LiSbF6 in R-3, interstitial H
functional: HSE06
donor level (0/1+) above Ev: 5.94 eV
donor level (0/1+) below Ec: 1.83 eV
acceptor level (1-/0) above Ev: 6.29 eV
acceptor level (1-/0) below Ec: 1.47 eV